First-principles data

tetragonal Ba2Zn (space group I4/mmm, #139) by rev-vdW-DF2 -> density 4.54 g/cm³, energy above competing phases -11 meV/atom, states at Fermi level 1.16 per eV per atom
cubic Ir3Ge7 (space group Im-3m, #229) by r2SCAN -> formation energy -0.23 eV/atom
trigonal Sb2B3N3 (space group P321, #150) by HSE06 -> calculated least direct gap 1.26 eV
tetragonal GeS2 (space group P-4m2, #115) by r2SCAN -> bulk modulus 23 GPa [experiment: GeS2 (amorphous): bulk modulus = 13.5 GPa]
orthorhombic MgCuZn2 (space group Cmcm, #63) by a learned potential, on a structure that the potential relaxed and DFT didn't -> volume by a learned potential, on a structure that it relaxed and DFT didn't 15.65 Å³ per atom, formation energy by a learned potential, on a structure that it relaxed and DFT didn't -0.077 eV per atom, energy above rivals by a learned potential, on a structure that it relaxed and DFT didn't 75 meV per atom
cubic VRu3C (space group Pm-3m, #221) by r2SCAN -> shear modulus 165 GPa, Young's modulus 412 GPa
rhombohedral MnSn2Sb3Te2 (space group R-3m, #166) by r2SCAN -> formation energy -0.14 eV/atom
trigonal NaAgGaAlO4 (space group P3m1, #156) by r2SCAN+rVV10 -> formation energy -2.15 eV/atom
tetragonal NaCu2VO4 (space group I-42m, #121) by r2SCAN+U -> density 4.46 g/cm³, energy above competing phases 39 meV/atom
BaNbVO6 (space group Pmc21) by HSE06 -> calculated least direct gap 3.51 eV, calculated band gap with spin-orbit coupling 3.01 eV
wurtzite-derived Mg2SbN3 (space group Cmc21) by r2SCAN+rVV10 -> density 4.38 g/cm³, energy above competing phases 28 meV/atom, cohesive energy 4.05 eV/atom
trigonal CaSc4B4ON2 (space group P3m1, #156) by r2SCAN -> density 3.83 g/cm³, energy above competing phases 63 meV/atom, cohesive energy 6.27 eV/atom, states at Fermi level 0.13 per eV per atom
monoclinic ordered Sn0.125Ge0.875B3 (space group Cm, #8), gap: HSE06, wavelength: 589, thickness: 500 by r2SCAN with independent particles and HSE06's gap, at 589 nm -> refractive index at 589 nm, if that lies below the direct gap 3.60, birefringence at 589 nm, if that lies below the direct gap 0.599
Li2BaY4Te6 (space group R3m) by r2SCAN -> shear modulus 22 GPa, Young's modulus 56 GPa
tetragonal Nb5Zn2Si (space group I4/mcm, #140) by r2SCAN -> formation energy -0.31 eV/atom
rhombohedral NaYSi2O (space group R-3m, #166) by r2SCAN -> formation energy -1.42 eV/atom
cubic LiCuS (space group F-43m, #216) by r2SCAN -> shear modulus 45 GPa, Young's modulus 111 GPa
ErGa3 (space group Pm-3m) by isotropic Eliashberg theory in PBEsol -> superconducting temperature by isotropic Eliashberg theory 1.8 K
rhombohedral Sc4S3 (space group R-3m, #166), spin-orbit: if heavy by r2SCAN with the coupling to phonons -> Sommerfeld coefficient γ in r2SCAN, with any correction for spin-orbit coupling 9.55 mJ/(mol K²)
hexagonal Zn2PbN (space group P6_3/mmc, #194), (10-16)-oriented surface by r2SCAN -> surface energy 0.50 J/m2
hexagonal ScVC2 (space group P6_3/mmc, #194), spin-orbit: if heavy by phonons alone in r2SCAN, at 300 K -> phonon-limited resistivity at 300 K 12.20 μΩ cm, mean free path of electrons at 300 K in r2SCAN, with any correction for spin-orbit coupling 11.3 nm
CaCo3Ti4O12 (space group Im-3) by HSE06, on the structure from r2SCAN+U -> electronic permittivity 5.68
trigonal Cu2AgSi3P3S3 (space group P31m, #157) by r2SCAN -> volume 18.5 Å³/atom
orthorhombic NaSmCoTaO6 (space group Pmn2_1, #31) by HSE06 (remark: 4f levels left out) -> calculated least direct gap 3.31 eV